PdH2I8 (P-1, #2) was studied in r²SCAN+rVV10, where its 4d-projected electron count per Pd site in the occupied bands equals 9.1, its mean energy of the filled palladium 4d states measured from the valence band edge equals -2.04 eV, its 1s-projected electron count per H site in the occupied bands equals 0.7, its mean energy of the filled hydrogen 1s states measured from the valence band edge equals -4.84 eV, its 5p-projected electron count per I site in the occupied bands equals 5.0 and its mean energy of the filled iodine 5p states measured from the valence band edge equals -1.98 eV.